SrCoGe2O6 (space group C2/c) by r2SCAN+U => maximum atomic magnetic moment μ_max 2.64 Bohr magnetons, μ0M 0.00 T, energy of the lowest non-ferromagnetic order relative to the ferromagnetic state -3 meV per magnetic atom
Ba3NiTa2O9 (space group P-3m1) by Meep, on r2SCAN with the gap of HSE06 => extinction ratio of the wire grid at 248 nm 0.2 dB, 248 nm transmittance as a wire-grid polarizer 100 %
Li2Ta4O11 (space group R-3c) by r2SCAN+rVV10 => E_f -3.01 eV per atom
tetragonal Li2In5 intermetallic (space group P4/mbm, #127) by DFT (r2SCAN) => ħω_p (r²SCAN) 6.82 eV, r2SCAN square-wire resistivity ρ (w = 8 nm, T = 300 K) 24.2 μΩ cm, ρph(77 K) from Ziman's resistivity formula 4.43 μΩ cm, τ_Drude (300 K, r2SCAN) 5.2 fs, temperature coefficient of the phonon-limited resistivity at 300 K in r2SCAN 0.344 % per K, maximum-to-minimum directional resistivity ratio from the r²SCAN functional 1.26